Calculated properties

| crystal | space group | system | functional | electronic density of states near the Fermi level (within about 0.2 eV) [states/eV per atom] |
|---|---|---|---|---|
| RuAu3Al4 | No. 123 | on the lattice of RuPt3Al4 | r²SCAN | 0.355 |